DFT results

Compound  Symmetry  System  Method  Remark  Incompressibility [GPa]
MgZn₄Se₄Te  Imm2  -  PET-MAD-S 1.6+D3(BJ) (machine-learned potential)  -  57
VCrIr₁₀  Imm2  -  PET-OMat-S (machine-learned potential)  -  328
PtMg₇  Fm3̄m  -  SevenNet-l3i5 (machine-learned potential)  -  58
Rh₂ZnPtBi₈  I4/mmm  -  GGA-PBEsol  -  85
Na₂CuAsO₄  P1  -  MACE-MPA-0 (machine-learned potential)  doubtful  64
Sr₂GePtO₆  Fm3̄m  -  PET-OMAD-S (machine-learned potential)  -  162
ZnGa2GeO6  R3  on the lattice of ZnIn2GeO6  SevenNet-l3i5+D3(BJ) (machine-learned potential)  -  32
Sr₂Ni₃ZnGe₄  P4̄m2  on the lattice of Sr2Pt3ZnGe4  GGA-PBEsol  -  52